Simulation summary

We ran r2SCAN on SrCaZrTiO6 (space group F-43m) and found that its density ρ is 4.70 g/cc.

When Ba2SrMg (space group P4mm) is calculated with r2SCAN, the density ρ is 3.06 g/cc.

When Ag6Se2S (space group C2/c) is calculated with r2SCAN (remark: elastically unstable), the density ρ is 6.45 g/cc.

We ran r2SCAN+U on orthorhombic KMnF3 (space group Pnma) and found that its density ρ is 3.44 g/cc. When KMnF3 (cubic perovskite, Pm-3m) is measured, the density is 3.409 g/cm³ (298 K, X-ray density).

We ran r2SCAN+rVV10 on Ga2Te3 (space group Cm) and found that its density ρ is 5.55 g/cc. When Ga2Te3 (sphalerite, F-43m) is measured, the density is 5.75 g/cm³.

When La2NiRhBi4 (space group P-4m2) is calculated with r2SCAN+rVV10, the density ρ is 10.1 g/cc.

When Sc4BCl6 (space group Pbam) is calculated with r2SCAN, the density ρ is 2.55 g/cc.

We ran r2SCAN on Ba3SrZn (space group P2_1/m) and found that its density ρ is 3.61 g/cc.